K2BeO2 (P21/c), (010) surface, 5.7 Å film
functional: HSE
electron affinity: 0.62 eV

Al2NP (Cm, no. 8), (010) face, thickness t = 6.9 Å
functional: r²SCAN
electron affinity: 3.49 eV

GaAl4P4As (Cm, no. 8), (010) face, thickness t = 7.8 Å
functional: r²SCAN
electron affinity: 4.20 eV

Ga2Al2PSb3 (Cm), (010) surface, 4.2 Å film
functional: GGA-PBEsol
electron affinity: 3.76 eV

Hf2SnSe6 (C2/m, no. 12), two-dimensional structure, 1 monolayer
functional: HSE06+D3
electron affinity: 5.22 eV

SnCl2 (C2/m, no. 12), two-dimensional structure, thickness of 2 layers
functional: LDA
electron affinity: 4.11 eV

Ge4S2SeTe (P21/m), (010) surface, 7.8 Å film
functional: r²SCAN
electron affinity: 4.08 eV

Ge2AlTaO6, two-dimensional structure
functional: HSE
electron affinity: 2.63 eV

Rb2KOCl (Cmcm, no. 63), (110) face, thickness t = 7.9 Å
functional: HSE12s
electron affinity: 0.84 eV

InBiTe2 (R3m), (11-20) surface, 13.1 Å film
functional: GGA-PBEsol
electron affinity: 3.98 eV

In3Ga2AsSb4 (Imm2, no. 44), (100) face, thickness t = 8.9 Å
functional: AM05
electron affinity: 3.77 eV

LaSeO3F (P-1, no. 2), (100) face, thickness t = 9.2 Å
functional: r²SCAN+D3(BJ)-ATM
electron affinity: 2.45 eV

LuSeO3F (P21/m, no. 11), (010) face, thickness t = 6.9 Å
functional: r²SCAN
electron affinity: 2.22 eV

AlBN2 (R3m, no. 160), (11-20) face, thickness t = 4.3 Å
functional: r²SCAN
electron affinity: 3.35 eV

PbZnTe2 (R3m, no. 160), two-dimensional structure, thickness of 3 layers
functional: SCAN
remark: doubtful
electron affinity: 4.49 eV

GeP (R3m, no. 160), two-dimensional structure, thickness of 4 layers
functional: r²SCAN
remark: doubtful
electron affinity: 4.57 eV

WVO4 (Pmn21), (100) surface, 5.6 Å film
functional: r²SCAN
electron affinity: 4.00 eV

SnGeO4 (Pmmm, no. 47), (100) face, thickness t = 7.6 Å
functional: mTASK
electron affinity: 4.80 eV

HfTiS4 (C2/m), sheet, 4 layers
functional: rVV10
remark: doubtful: the cells may differ in a second way, such as a distortion that only some of them made, so their differences needn't come from the stated change
electron affinity: 5.87 eV

CBiO3 (R-3m, no. 166), two-dimensional structure, thickness of 2 layers
functional: rev-vdW-DF2
electron affinity: 3.32 eV

KScS2 (R-3m, no. 166), (11-20) face, thickness t = 5.7 Å
functional: HSE
electron affinity: 2.31 eV

HfSn2S2Se4, neutral sulfur vacancy in a sheet, 27-atom simulation cell
functional: optB88-vdW
remark: doubtful
electron affinity: 5.41 eV

BiTaO4 (Cm, no. 8), (010) face, thickness t = 7.9 Å
functional: HISS
electron affinity: 2.92 eV

PbSe (P63/mmc), (10-10) surface, 14.6 Å film
functional: GGA-PBEsol
electron affinity: 4.46 eV
expt.: PbSe (Fm-3m): electron affinity 4.2 eV